Compound, Space group, Functional, Result
Ti4CuAu, #123, r2SCAN meta-GGA, mean Bader basin volume (Ti) 13.2 Å³; mean Bader basin volume (Cu) 18.3 Å³; mean Bader basin volume (Au) 23.0 Å³
MoPd12Au3, #123, r2SCAN meta-GGA, "sizes of spin moments (with spin-orbit coupling, Mo) 0.27 μB; net spin moment (with spin-orbit coupling) 0.26 μB per formula unit"
LaMg5Pd2, #71, r2SCAN meta-GGA, resistivity times mean free path along worst axis 17.2 ×10⁻¹⁶ Ω m²
Ca3Ir4Al7, #12, r2SCAN meta-GGA, states at the Fermi level 0.41 per eV per atom